First-principles data

| Compound | Space group | Case | Method | Isotropic ¹⁷O hyperfine coupling a [MHz] | Axial ¹⁷O hyperfine coupling b (A∥ = a + 2b) [MHz] | Quadrupole coupling eQVzz/h of ¹⁷O [MHz] | Net spin on the atom (in its Voronoi cell) [electrons] |
|---|---|---|---|---|---|---|---|
| monoclinic HfO2 | P2_1/c | Ti dopant on a Hf site (Ti_Hf), charge -1, spin 1/2, about C1 symmetry, nucleus: O with 2 Hf at 2.02 to 2.04 Å and 1 Ti at 2.06 Å, 2.06 Å from the atom with the most spin | DD-PBE0 on HSE06 geometries | 2.75 | -1.06 | 0.63 | 0.000 |